Calculations on a free-standing HfO2 slab (parent phase: polar orthorhombic Pca21, orientation: (001), cation layers: 6) (polar axis c, 1×2 cell, with 2 × (OH⁻ added on the positive face and H⁺ added on the negative face), doped with 1 Y for Hf and 1 interstitial H per 52 Å² cell, dopants in the middle layers) with PBEsol on r²SCAN+rVV10 geometries (remark: not checked against measurements; includes a rearrangement of a face; sensitive to the arrangement of H; its sign can depend on which middle layer the dopants took) yield a change in E_vac(positive polar face) − E_vac(negative polar face) due to doping of -1.46 eV.
With r²SCAN+rVV10, we obtain for a free-standing (111) film of 6 cation layers cut from polar orthorhombic (Pca21) Hf0.5Zr0.5O2 (polar axis c, Hf and Zr in alternate planes, with 1 × (OH⁻ added on the positive face and H⁺ added on the negative face), doped with 1 La for Hf and 1 interstitial H per 45 Å² cell, dopants in the outermost cation layer at the polarization's positive face) (remark: not checked against measurements; sensitive to the arrangement of H) a change in E_vac(positive polar face) − E_vac(negative polar face) due to doping of -0.71 eV.